Computed values

At the HSE06 + Boltzmann transport with a constant mean free path level, orthorhombic hafnium palladium phosphide (Hf5Pd9P7) in #38 (r2SCAN-relaxed structure, a < c < b) (remark: not checked against measurements) shows a transverse orbital magnetoresistance Δρ/ρ (averaged over three axes, with field times mean free path at 100 T nm) of 2.7 %, a transverse orbital magnetoresistance Δρ/ρ (averaged over three axes, with field times mean free path at 1000 T nm) of 73 %, a longitudinal orbital magnetoresistance Δρ/ρ (averaged over three axes, with field times mean free path at 100 T nm) of 1.0 % and a longitudinal orbital magnetoresistance Δρ/ρ (averaged over three axes, with field times mean free path at 1000 T nm) of 21 %.
According to r2SCAN + spin-orbit coupling + Boltzmann transport with a constant mean free path, tetragonal palladium cadmium selenide (Pd5CdSe) in #123 (after r2SCAN structural relaxation) (remark: not checked against measurements) has a transverse orbital magnetoresistance Δρ/ρ (averaged over three axes, with field times mean free path at 100 T nm) of 1.5 %, a transverse orbital magnetoresistance Δρ/ρ (averaged over three axes, with field times mean free path at 1000 T nm) of 42 %, a longitudinal orbital magnetoresistance Δρ/ρ (averaged over three axes, with field times mean free path at 100 T nm) of 0.48 % and a longitudinal orbital magnetoresistance Δρ/ρ (averaged over three axes, with field times mean free path at 1000 T nm) of 17 %.
At the r2SCAN + Boltzmann transport with a constant mean free path level, potarite (PdHg) in P4/mmm (r2SCAN structure) (remark: not checked against measurements) shows a transverse orbital magnetoresistance Δρ/ρ (averaged over three axes, with field times mean free path at 100 T nm) of 0.54 %, a transverse orbital magnetoresistance Δρ/ρ (averaged over three axes, with field times mean free path at 1000 T nm) of 19 %, a longitudinal orbital magnetoresistance Δρ/ρ (averaged over three axes, with field times mean free path at 100 T nm) of 0.11 % and a longitudinal orbital magnetoresistance Δρ/ρ (averaged over three axes, with field times mean free path at 1000 T nm) of 2.6 %.
At the HSE06 + Boltzmann transport with a constant mean free path level, tetragonal PtPb3Bi intermetallic in #136 (after r2SCAN structural relaxation) (remark: not checked against measurements; without dispersion, so weakly bound layers or chains may lie too far apart) shows a transverse orbital magnetoresistance Δρ/ρ (averaged over three axes, with field times mean free path at 100 T nm) of 6.3 %, a transverse orbital magnetoresistance Δρ/ρ (averaged over three axes, with field times mean free path at 1000 T nm) of 110 %, a longitudinal orbital magnetoresistance Δρ/ρ (averaged over three axes, with field times mean free path at 100 T nm) of 2.7 % and a longitudinal orbital magnetoresistance Δρ/ρ (averaged over three axes, with field times mean free path at 1000 T nm) of 36 %.
According to HSE06 + Boltzmann transport with a constant mean free path, Heusler Cu2HfAl in Fm-3m (r2SCAN structure) (remark: not checked against measurements) has a transverse orbital magnetoresistance Δρ/ρ (averaged over three axes, with field times mean free path at 100 T nm) of 0.20 %, a transverse orbital magnetoresistance Δρ/ρ (averaged over three axes, with field times mean free path at 1000 T nm) of 11 %, a longitudinal orbital magnetoresistance Δρ/ρ (averaged over three axes, with field times mean free path at 100 T nm) of 0.28 % and a longitudinal orbital magnetoresistance Δρ/ρ (averaged over three axes, with field times mean free path at 1000 T nm) of 14 %.
According to r2SCAN + Boltzmann transport with a constant mean free path, FeSi-type AlPd (after r2SCAN structural relaxation) (remark: not checked against measurements) has a transverse orbital magnetoresistance Δρ/ρ (averaged over three axes, with field times mean free path at 100 T nm) of 1.7 %, a transverse orbital magnetoresistance Δρ/ρ (averaged over three axes, with field times mean free path at 1000 T nm) of 64 %, a longitudinal orbital magnetoresistance Δρ/ρ (averaged over three axes, with field times mean free path at 100 T nm) of 0.62 % and a longitudinal orbital magnetoresistance Δρ/ρ (averaged over three axes, with field times mean free path at 1000 T nm) of 15 %.
According to r2SCAN + Boltzmann transport with a constant mean free path, Rb3Cu8S6 in C2/m (r2SCAN structure, axes b < c < a) (remark: not checked against measurements) has a transverse orbital magnetoresistance Δρ/ρ (averaged over three axes, with field times mean free path at 100 T nm) of 1.9 %, a transverse orbital magnetoresistance Δρ/ρ (averaged over three axes, with field times mean free path at 1000 T nm) of 48 %, a longitudinal orbital magnetoresistance Δρ/ρ (averaged over three axes, with field times mean free path at 100 T nm) of 1.6 % and a longitudinal orbital magnetoresistance Δρ/ρ (averaged over three axes, with field times mean free path at 1000 T nm) of 34 %.
According to PBEsol + Boltzmann transport with a constant mean free path, hexagonal LuPtIn intermetallic in #189 (after r2SCAN structural relaxation) (remark: not checked against measurements) has a transverse orbital magnetoresistance Δρ/ρ (averaged over three axes, with field times mean free path at 100 T nm) of 3.1 %, a transverse orbital magnetoresistance Δρ/ρ (averaged over three axes, with field times mean free path at 1000 T nm) of 54 %, a longitudinal orbital magnetoresistance Δρ/ρ (averaged over three axes, with field times mean free path at 100 T nm) of 1.2 % and a longitudinal orbital magnetoresistance Δρ/ρ (averaged over three axes, with field times mean free path at 1000 T nm) of 19 %.
According to r2SCAN + spin-orbit coupling + Boltzmann transport with a constant mean free path, orthorhombic lithium lanthanum germanide (LiLaGe2) in #62 (r²SCAN geometry, b < a < c setting) (remark: not checked against measurements) has a transverse orbital magnetoresistance Δρ/ρ (averaged over three axes, with field times mean free path at 100 T nm) of 2.6 %, a transverse orbital magnetoresistance Δρ/ρ (averaged over three axes, with field times mean free path at 1000 T nm) of 72 %, a longitudinal orbital magnetoresistance Δρ/ρ (averaged over three axes, with field times mean free path at 100 T nm) of 0.68 % and a longitudinal orbital magnetoresistance Δρ/ρ (averaged over three axes, with field times mean free path at 1000 T nm) of 15 %.
According to PBEsol + Boltzmann transport with a constant mean free path, NbNiAs2 in Pnma (r2SCAN structure, axes b < a < c) (remark: not checked against measurements) has a transverse orbital magnetoresistance Δρ/ρ (averaged over three axes, with field times mean free path at 100 T nm) of 2.1 %, a transverse orbital magnetoresistance Δρ/ρ (averaged over three axes, with field times mean free path at 1000 T nm) of 51 %, a longitudinal orbital magnetoresistance Δρ/ρ (averaged over three axes, with field times mean free path at 100 T nm) of 1.2 % and a longitudinal orbital magnetoresistance Δρ/ρ (averaged over three axes, with field times mean free path at 1000 T nm) of 26 %.
At the HSE06 + Boltzmann transport with a constant mean free path level, Heusler Ni2NbGa in Fm-3m (r2SCAN structure) (remark: not checked against measurements; the lattice has imaginary phonons at 295 K in one or more functionals) shows a transverse orbital magnetoresistance Δρ/ρ (averaged over three axes, with field times mean free path at 100 T nm) of 0.66 %, a transverse orbital magnetoresistance Δρ/ρ (averaged over three axes, with field times mean free path at 1000 T nm) of 38 %, a longitudinal orbital magnetoresistance Δρ/ρ (averaged over three axes, with field times mean free path at 100 T nm) of 0.21 % and a longitudinal orbital magnetoresistance Δρ/ρ (averaged over three axes, with field times mean free path at 1000 T nm) of 3.9 %.
At the HSE06 + Boltzmann transport with a constant mean free path level, monoclinic NiBi2 intermetallic in #12 (structure optimized with r2SCAN, axes chosen so that a > c > b) (remark: not checked against measurements) shows a transverse orbital magnetoresistance Δρ/ρ (averaged over three axes, with field times mean free path at 100 T nm) of 2.1 %, a transverse orbital magnetoresistance Δρ/ρ (averaged over three axes, with field times mean free path at 1000 T nm) of 60 %, a longitudinal orbital magnetoresistance Δρ/ρ (averaged over three axes, with field times mean free path at 100 T nm) of 1.1 % and a longitudinal orbital magnetoresistance Δρ/ρ (averaged over three axes, with field times mean free path at 1000 T nm) of 26 %.